According to r2SCAN, Hf2Nb2B3 [C2/m] (+1% biaxial strain in the (001) plane) has an electronic density of states near the Fermi level (within about 0.2 eV) of 0.410 states/eV per atom, an E_strain of 2.846 meV per atom and an average in-plane stress (σxx + σyy)/2 (tensile > 0) of 3.172 GPa.